Simulation summary

Calculations on an F atom (bonded to Hf of the surface) of reacted HF (split into F (on Hf) and H (on O)) on fluorinated (001) surface of monoclinic HfO₂ with a bridging F coverage of 7.6 nm⁻² (0.95 nm⁻² coverage) with PBEsol ΔSCF on r²SCAN+rVV10 geometries (remark: its lab check passed, but had no case like this; one of several forms of this termination; the surface is metastable, as it has a lower form; other products may be lower) yield a core-level F 1s binding energy (from the vacuum level of the adsorbate-free surface, calibrated to one measured line) of 689.87 eV.
Calculations on gaseous Ti(allyl)Cl3⁺ (doublet, rearranged, cation of: (allyl)trichlorotitanium) with ωB97X-D3(BJ) yield a zero-point energy of 2.097 eV.
Calculations on C₂H₄NO₂⁻ binding to [Au(H₂O)₄]³⁺ in water (giving [Au(C₂H₅NO₂)(OH)(H₂O)₂]²⁺ + H₂O) (ligand, in any protonation state: glycinate) with r²SCAN-D4/SMD//B3LYP-D4 with 12 explicit outer waters (remark: the same calculation in ωB97M-V/SMD missed its lab check; the method's mean absolute error on like measurements is 1.9 log units; a structure keeps a stray imaginary mode) yield a log10 of the binding constant at 25 °C of 17.2.
With HSE, we obtain for wz-AlN:Sr,Ge with 4.17% Sr and 4.17% Ge as percentages of all cation sites (zero stress, one Al₄₄Sr₂Ge₂N₄₈ special quasirandom structure (SQS)) (remark: the same calculation in r2SCAN+rVV10 missed its lab check) an optical permittivity perpendicular to c of 4.27 and an optical permittivity along c of 4.42.
Calculations on the reactant-complex minimum on the gas-phase potential energy surface for the oxidative addition Pt(CH₃)₂(CO) + Si₂H₆ → Pt(SiH₃)₂(CH₃)₂(CO) (singlet state) with ωB97X-D3(BJ) yield an entropy at 298 K and 1 bar relative to the separated reactants of -168.1 J/(mol K), a Pt-H distance (additional bond between the two reactants) of 1.70 Å, a Pt-H Mayer bond order (additional bond between the two reactants) of 0.40 and a total Hirshfeld charge on the first reactant's atoms of 0.03 e.
Calculations on the reaction cyclo[CH2CH2CH2CH2CH]* → cyclo[CH2CH2CH2CHCH]* + H* on Ni/Si-terminated NiSi(010) (axes b < a < c) with optB88-vdW//rev-vdW-DF2 (remark: not checked against measurements) yield a reaction energy (each species adsorbed separately) of -0.44 eV.
Calculations on a substitutional Ru impurity at the Al site (Ru_{Al}) in alpha-Al₂O₃ (spin magnetic moments of 0 and 1 μB in charge states -1 and -2, respectively) with HSE (remark: one charge is never the lowest (negative U); such energies were too low in their lab check) yield a vertical photoionization energy (electron release from charge -2) of 2.00 eV and a vertical emission energy if radiative (hole capture at charge -2) of 6.11 eV.
Calculations on a Ga atom (bonded to 4 O; 3.03 Å from the defect) at an O vacancy holding one H (charge +1; as H on metal; the missing O was bonded to 1 In, 1 Ga and 2 Zn; nearest metals Zn at 1.9 Å, Zn at 2.0 Å, Ga at 2.9 Å, Ga at 3.0 Å and In at 3.7 Å) in amorphous InGaZnO_x (In/Ga/Zn molar ratio 4/2/3) with LAK on r²SCAN geometries (remark: such values missed their lab check; a learned potential made the glass; includes a lasting rearrangement of the glass) yield a quadrupole coupling C_Q of ⁷¹Ga of 16.5 MHz.